DFT results

## SrCa$_2$Cu$_2$ (No. 36)
r2SCAN+rVV10 results
formation energy: -0.05 eV/atom